Calculated properties

rev-vdW-DF2 predicts that BrITh (space group P6₃/mmc) has an energy of formation of -1.3 eV per atom.
PBEsol gives CaTl2In (space group P4/mmm) an energy of formation of -0.3 eV per atom.
r2SCAN gives MgCo3SiB (space group P-62m) (no spin) an energy of formation of -0.3 eV per atom.
r2SCAN gives Heusler Cu₂InSc (space group Fm3̄m) an energy of formation of -0.4 eV per atom.